DFT results

HSE06 hybrid DFT predicts that a substitutional P at the Ge dangling-bond position (2 Ge + 1 O back bonds) near GeO₂/Ge(001) (in the germanium, 0.8 Å away from interface 1) (remark: one site in one model; shallow levels aren't counted) has a stable charge across the gap of Ge of 0.00 e.